Simulation summary

Formula; Space group; System; Method; Work function [eV]
BaGa3; P63/mmc; (10-11) surface, 14.5 Å film; r2SCAN+D3(BJ); 3.6
Mo3W4Ta4; #12; (110) facet, 8.9 Å thick layer; r2SCAN; 4.6